First-principles data

bare ruthenium(0001), reaction Ru(dmbd)(CO)3 → C9H9O3Ru* + H* (by C-H scission; Ru(dmbd)(CO)3 = tricarbonyl(2,3-dimethylbutadiene)ruthenium) at a full inhibitor layer of acetic acid (bound by AcOH → C2H3O2* + ½ H2; 7.6 per nm²), less one molecule per cell,, 1.57 nm² cell, gas at 10 Pa by transition-state theory on optB88-vdW//r2SCAN+rVV10 (remark: not checked against measurements; a product has no bond to the surface, and might desorb; assumes that the H is carried off; with estimated vibrations) => log10(net TOF / s⁻¹) at 150 °C, without competing reactions -21.5, log10(net TOF / s⁻¹) at 250 °C, without competing reactions -17.9, log10(net TOF / s⁻¹) at 350 °C, without competing reactions -15.5
C₂H₃N₃ binding to [Zn(C₂H₃N₃)(H₂O)₅]²⁺ in water (giving [Zn(C₂H₃N₃)₂(H₂O)₄]²⁺ + H₂O), ligand, in any protonation state: 1,2,4-triazole by LC-ωPBE-D3(BJ)/SMD//B3LYP-D4 with no outer waters (remark: the same calculation in ωB97M-V/SMD missed its lab check; the method's mean absolute error on like measurements is 8.8 log units) => log₁₀ K_bind (25 °C) -0.5
hydrogen interstitial (H_i) in amorphous In-Zn oxide with In:Zn = 1:2, 156-atom sample no. 5, Fermi level at the conduction band minimum, against ½H2 by DFT (r2SCAN) (remark: a learned potential made the glass; not checked against measurements) => lowest defect formation energy over all sites, charge state +1 -1.45 eV, formation energy at the energetically preferred site for net charge -1, taking only the hydride form for the -1 state 1.21 eV
bare tungsten(110), tetrakis(dimethylamido)hafnium adsorbed on a full inhibitor layer of 1-hexyne (bound by BuCCH → C6H9* + ½ H2; 5.4 per nm²), 1.48 nm² cell by transition-state theory on optB88-vdW//r2SCAN+rVV10 (remark: not checked against measurements; with estimated vibrations) => base-10 logarithm of the rate constant for desorption of the intact molecule in s⁻¹ at 150 °C 10.3, base-10 logarithm of the rate constant for desorption of the intact molecule in s⁻¹ at 250 °C 12.0
amorphous phase of In-Ga-Zn-O with 1:1:2 cation stoichiometry, O atom (bonded to 2 In, 1 Ga and 1 Zn at 1.94 to 2.23 Å), defect-free, quenched sample 2 by r2SCAN with semicore states (remark: such values missed their lab check; a learned potential made the glass) => ¹⁷O QCC (C_Q) 3.11 MHz
H₂ bound to the Si-terminated (210) face of TiSi (unit cell with b < c < a) by optB88-vdW//rev-vdW-DF2 (remark: the same calculation in rev-vdW-DF2 missed its lab check on binding energies) => adsorption Gibbs free energy ΔG_ads(T, p) at T = 200 °C and p = 10 Pa, harmonic approximation 0.64 eV, adsorption Gibbs free energy ΔG_ads(T, p) at T = 300 °C and p = 10 Pa, harmonic approximation 0.84 eV, adsorption Gibbs free energy ΔG_ads(T, p) at T = 400 °C and p = 10 Pa, harmonic approximation 1.03 eV
Si(110), with one H on each top Si atom, etch step (*Si)SiF3 + H2O(g) → *SiH + SiF3(OH)(g) (H2O breaking the last Si-Si back bond; once the site has reacted with 2 HF), 1.25 nm² cell by HSE06-D3(BJ)//r2SCAN+rVV10 with a CCSD(T) cluster correction (remark: not checked against measurements) => pre-reaction adsorption energy (negative = favorable) -0.15 eV
PtSi(011) slab with one Ta atom substituted at the Pt site 1.0 Å below its Si-terminated surface, axes b < a < c by rev-vdW-DF2 (remark: this method missed its lab check on pure metals) => formation energy of substitutional Ta on the Pt site (referenced to the elemental solids) 1.59 eV, segregation energy ΔE_seg referenced to a like site 4.0 Å beneath the surface (negative values favour this site) 0.48 eV
amorphous Al₂O₃ with 7.2 OH/nm², reaction MoCl5 → MoCl4* + Cl* at a full inhibitor layer of 1,3-diisopropylimidazol-2-ylidene (bound by IiPr → IiPr*; 0.9 per nm²), 1.11 nm² cell by optB88-vdW//r2SCAN+rVV10 (remark: not checked against measurements; a product has no bond to the surface, and might desorb; a surface atom is drawn up, over an unknown barrier; one patch of a glass that a learned potential made; the slab has a lower form) => adsorbed-product state energy with respect to the isolated reactants -2.26 eV
(101) surface of α-cristobalite SiO₂ with 4.9 Q³ silanols/nm², band of the O-H stretch of OH bonded to Ru and Si (one mode per cell) at the reacting site after the step O-H* + Ru(EtCp)(dmpd) → O-Ru(EtCp)* + Hdmpd (dmpd = 2,4-dimethylpentadienyl), 1.6 nm² cell by DFT-PBEsol (remark: the product may have lower forms) => average length of the stretching bonds 0.973 angstrom
diamond-cubic germanium (No. 227), selenium on a lattice site, net spin 1 μB at charge +1 and 0 μB at charge 0 by DFT (r2SCAN) (remark: depends on the cell's size; such energies were too low in their lab check) => vertical photoluminescence energy for electron capture at charge +1 0.15 eV, E_abs for electron photoemission to the conduction band from q = 0 (vertical) 0.16 eV, vertical emission energy for radiative capture of a hole by the defect in charge state 0 0.28 eV, E_abs for hole photoemission to the valence band from q = +1 (vertical) 0.30 eV
Ga-Zn-O in the amorphous phase (Ga:Zn at. ratio 1:2), O atom (bonded to 3 Ga and 1 Zn at 1.88 to 2.10 Å), defect-free, quenched sample 2 by HSE06 on r2SCAN geometries (remark: such values missed their lab check; a learned potential made the glass) => ¹⁷O QCC (C_Q) 2.23 MHz
gaseous NiCp2, name: bis(cyclopentadienyl)nickel by ωB97M-V//ωB97X-D3(BJ) => ΔE for anion relaxation from the neutral geometry to a rearranged structure -0.45 eV
magnesium oxide (MgO) (No. 225), in shear on (111) along [-1-12], other stresses relaxed by DFT (r2SCAN) (remark: past the first instability in r2SCAN) => minimum eigenvalue of the acoustic tensor at 17.5% shear strain 39.8 GPa, minimum eigenvalue of the acoustic tensor at 21% shear strain 21.9 GPa
aqueous conversion of [Sn(C2H4O2)(OH)(H2O)2]⁺ (distorted seesaw, singlet, ligand bound by 1 carboxyl O, protonated at carboxyl O) to [Sn(C2H3O2)(H2O)2]⁺ (pyramidal, with the ion at the apex, singlet, ligand bound by 2 carboxyl O), balanced by liquid water; ligand, in any protonation state: acetate by LC-ωPBE-D3(BJ)/SMD//B3LYP-D4 with no outer waters (remark: not checked against measurements) => standard Gibbs energy change at 25 °C -11.2 kJ mol⁻¹
GaMe3 adsorbed on a free monolayer of WS2, coverage 0.72 per nm², intact by r2SCAN+rVV10 => closest nonbonded contact between adsorbate Ga and surface S 3.05 angstrom
Ga-Zn-O in the amorphous phase (Ga:Zn at. ratio 5:1), O atom (bonded to 2 Ga and 1 Zn; 3.64 Å from the defect) at interstitial H (charge -1; as a hydroxyl; nearest metals Ga at 2.3 Å, Zn at 2.8 Å, Ga at 3.0 Å, Ga at 3.1 Å and Ga at 3.1 Å) by DFT (r2SCAN) (remark: such values missed their lab check; a learned potential made the glass; metals trap two of the electrons, and in HSE06 such forms are almost never as stable as charge +1) => ¹⁷O QCC (C_Q) 5.07 MHz, electric field gradient asymmetry parameter 0.58
gas-phase dissociative ionization e⁻ + SnMe(NH2)2 → Sn(NH2)2⁺ + CH3 + 2 e⁻ by CCSD(T)//ωB97X-D3(BJ) (remark: not checked against measurements) => thermochemical threshold at 0 K 9.35 eV
the gas-phase dissociative ionization e⁻ + HfCpMe2 → HfCpMe + CH3⁺ + 2 e⁻ by CCSD(T)//ωB97X-D3(BJ) (remark: not checked against measurements) => thermochemical threshold at 0 K 12.88 eV
amorphous phase of In-Ga-Zn-O with 3:1:1 cation stoichiometry, In atom (bonded to 4 O and 1 H; to 5 O without the defect; 1.94 Å from the defect) at an O vacancy holding one H (charge +1; as H on metal; the missing O was bonded to 2 In and 2 Zn; nearest metals Zn at 2.0 Å, In at 2.1 Å, In at 2.4 Å, Zn at 2.6 Å and Zn at 3.1 Å) by DFT (r2SCAN) (remark: not checked against measurements; a learned potential made the glass; without the cell's charged background, about 0.2 eV higher per unit of positive charge; with the core hole its sign may differ) => initial-state chemical shift of the In 1s binding energy from its mean in the defect-free film 0.34 eV, initial-state indium 1s core-electron binding energy minus that of the same atom without the defect 0.37 eV
CH₂C(N)CH₂O + O → CH₂C(N)CHO + OH reaction with all species adsorbed on Cu(111) by rev-vdW-DF2 (remark: this method missed its lab check) => E_TS − E_IS, with the reactants adsorbed separately as the initial state 1.00 eV
loss of one H atom from adsorbed C₂H₆ to the Rh(111) surface, leaving C₂H₅* and H* by harmonic transition-state theory on rev-vdW-DF2 (remark: this method missed its lab check on barriers) => lg(k_fwd/s⁻¹) at 200 °C 7.1, lg(k_fwd/s⁻¹) at 300 °C 8.0, lg(k_fwd/s⁻¹) at 400 °C 8.6, lg(k_rev/s⁻¹) at 300 °C, site-normalised, unit coverages 8.2, reactive sticking coefficient at 300 °C (log10) -3.7
Rh₆Sn₄B (No. 194), r2SCAN structure by DFT (r2SCAN) => resistivity–mean free path product for transport along a, constant-λ approximation 49.0 ×10⁻¹⁶ Ω m², ρ₀λ product along c (constant mean free path approximation) 22.3 ×10⁻¹⁶ Ω m², resistivity scaling figure of merit ρλ (constant-λ approximation, from orientation-averaged σ) 35.0 ×10⁻¹⁶ Ω m²
O vacancy near the interface of amorphous HfO₂ on monolayer MoS₂, 1.1 Å into the amorphous HfO2 from interface 1, total charge +2, reaction: H in the O vacancy + H on a nearby anion → the vacancy + H2 by r2SCAN+rVV10 + transition-state theory with a kT/h prefactor (remark: one path at one site in one model; may include a change elsewhere in the stack; the reactants have a lower arrangement; not checked against measurements) => log10 of the zero-point-energy-corrected forward reaction frequency in Hz (s⁻¹) at 125 °C 0.8, log10 of the zero-point-energy-corrected forward reaction frequency in Hz (s⁻¹) at 400 °C 6.0